Computed values

With r2SCAN+rVV10, we obtain for t-Hf0.5Zr0.5O2:Sc (P42/nmc) with 12.5% Sc on the cation sublattice and 3.12% charge-compensating V_O on the O sublattice (in-plane cell vectors of the polar phase's (111) plane scaled by 0% biaxial strain, own orientation of lowest energy, one special quasi-random Hf14Zr14Sc4O62 cell) a V per cation of 32.97 Å^3 and a half the trace of the in-plane stress tensor (tensile positive) of 0.4 GPa.

With HSE06 ΔSCF on r2SCAN+rVV10 geometries, we obtain for a Cl atom (in Cl2Hf; bonded to Hf) of the adsorbed product of the step O-H* + O-HfCl3* → (O)2HfCl2* + HCl (earlier: HfCl4 binds at O-H and loses Cl as HCl) on hydroxylated (-111) face of monoclinic-phase HfO2 bearing 2.3 terminal and 2.3 bridging OH groups per square nanometer (adsorbed at a surface density of 0.76 × 10¹⁴ per cm²) (remark: its lab check passed, but had no case like this; the product may have lower forms) a Cl 2p3/2 core-level binding energy (CLBE, from the surface's pre-adsorption vacuum level, aligned to one measured peak) of 204.30 eV.

Calculations on an adlayer of atomic P on Al/Ir-terminated IrAl(110) (1.02 nm² cell) with r2SCAN+rVV10//rev-vdW-DF2 (remark: not checked against measurements) yield a mean formation energy per adsorbate at 13.7 per nm², against PH3(g) and H2(g) of -0.72 eV and a mean formation energy per adsorbate at 15.6 per nm², against PH3(g) and H2(g) of -0.61 eV.

With rev-vdW-DF2, we obtain for the reaction CH3CCH* → CH2CCH* + H* on N-terminated ε-TaN(10-11) (remark: not checked against measurements) a ΔEr (each adsorbed species calculated separately) of -0.82 eV.

With HSE06 on r2SCAN geometries, we obtain for hexagonal AlN (P63mc) (wurtzite phase, strained uniaxially along the (0001) normal, zero transverse strain) (remark: on a coarse k-mesh that may miss the band edges) an Eg at σ_max(r2SCAN) of 3.80 eV.

With HSE06-D3(BJ)//r2SCAN+rVV10, we obtain for the reaction N-H* + MoF6 → N-MoF5* + HF (first ligand exchange) on β-Si3N4 (0001) surface with NH2 and NH densities of 6.0 and 6.0 nm⁻², respectively (slab model with a 1.50 nm² lateral cell) (remark: not checked against measurements; other bonds change too) a net reaction energy including product desorption, from separated reactants to separated products of -1.37 eV, an energy of the adsorbed products relative to the separated reactants, before desorption of -1.21 eV and a desorption energy of the gaseous product of -0.16 eV.

Calculations on the gas-phase reaction Ru(CO)4(PEt3) → Ru(CO)3(PEt3) + CO with a collision-limit estimate on CCSD(T)//PBE0-D3(BJ) (remark: not checked against measurements) yield a log10 of an upper bound on the high-pressure rate constant in s⁻¹ at 200 °C of 3.4, a log10 of an upper bound on the high-pressure rate constant in s⁻¹ at 300 °C of 6.0 and a log10 of an upper bound on the high-pressure rate constant in s⁻¹ at 400 °C of 7.8.

With DFT (r2SCAN), we obtain for near-interfacial V_O in an amorphous Al2O3/InGa3Zn2O8 bilayer, both layers amorphous (distance to interface 1 = 1.2 Å, in a-Al2O3, neighbors 2 × Al, 1 × Ga, EF − E_VBM(a-InGa3Zn2O8) = 0, μ from the O2 molecule) (remark: one site in one model; not checked against measurements) a defect formation energy E_f for q = 0 of 5.40 eV.

Calculations on WCl5 adsorbed on a full inhibitor layer of acetic acid (bound by AcOH → C2H3O2* + ½ H2; 7.4 per nm²) on bare W(110) surface (1.48 nm² periodic slab, gas held at 10 Pa) with transition-state theory on optB88-vdW//r2SCAN+rVV10 (remark: not checked against measurements; the adsorbed precursor is ionized, so this holds only at about one per cell; with estimated vibrations) yield a log10(θ) at adsorption-desorption equilibrium for the intact molecule, 400 °C, reactions ignored of -4.2.

With DFT (r2SCAN), we obtain for an O atom (bonded to 1 Ga and 2 Zn; to 1 In, 1 Ga and 1 Zn without the defect; 3.63 Å from the defect) at interstitial H (charge -1; as a hydroxyl; nearest metals Zn at 2.5 Å, Ga at 2.8 Å, In at 2.9 Å, Zn at 3.0 Å and Ga at 3.1 Å) in amorphous InGaZnO4 (cooled at 270 K/ps) (remark: not checked against measurements; a learned potential made the glass; metals trap two of the electrons, and in HSE06 such forms are almost never as stable as charge +1; includes a lasting rearrangement of the glass; without the cell's charged background, about 0.2 eV higher per unit of positive charge; with the core hole its sign may differ) an O 1s binding energy shift in the initial-state approximation, relative to the O mean in the pristine film of -0.82 eV and an initial-state O 1s core-level binding energy shift relative to the same atom in the defect-free structure of -0.88 eV.

Calculations on the gas-phase dissociative ionization e⁻ + OsS3 → OsS2⁺ + S + 2 e⁻ with CCSD(T)//ωB97X-D3(BJ) (remark: not checked against measurements; some of this molecule's thresholds have a large triples correction; spin-contaminated) yield a thermochemical reaction threshold ΔE(0 K) of 13.46 eV.

With harmonic transition-state theory on rev-vdW-DF2, we obtain for cyclo[C(CH3)CH2CH2CH2CH2]* + * → cyclo[C(CH3)CH2CH2CH2CH]* + H* on Al3Sc(111) (Al/Sc-terminated) (remark: this method missed its lab check on barriers) a decadic logarithm of the forward rate coefficient in s⁻¹ at 200 °C of 8.9, a decadic logarithm of the forward rate coefficient in s⁻¹ at 300 °C of 9.7, a decadic logarithm of the forward rate coefficient in s⁻¹ at 400 °C of 10.3 and a lg(k_rev/s⁻¹) at 300 °C, site-normalised, unit coverages of 6.7.